First-principles data

r2SCAN+rVV10 run on monoclinic RuPdBr6 in C2/m finished: E above hull = 16 meV per atom, atomisation energy per atom = 2.87 eV atom⁻¹, theoretical density = 5.24 g/cm³
r2SCAN+rVV10 run on trigonal CdNaRbSe2 in P3m1 finished: E above hull = 36 meV per atom, atomisation energy per atom = 2.85 eV atom⁻¹, theoretical density = 4.29 g/cm³
DFT (r2SCAN) run on cubic ScBiRa2O6 in Fm-3m finished: E above hull = 0.0 meV per atom, atomisation energy per atom = 5.23 eV atom⁻¹, theoretical density = 8.74 g/cm³, formation energy E_f calculated with spin–orbit coupling (SOC) = -2.551 eV atom⁻¹
r2SCAN+rVV10 run on Na6CaI8 in Fm-3m finished: E above hull = 1 meV per atom, atomisation energy per atom = 2.92 eV atom⁻¹, theoretical density = 3.81 g/cm³, formation energy E_f calculated with spin–orbit coupling (SOC) = -1.531 eV atom⁻¹